DFT results

Crystal & Space group & experiment & Method & Elastic constant C66 [GPa] \\
\hline
hcp Y & P63/mmc & C66 24.7 GPa (hexagonal, single crystal, 298 K) & optB86b-vdW & 25.9 \\
huntite-type YAl$_{3}$B$_{4}$O$_{12}$ & - & - & vdW-DF-cx & 96.1 \\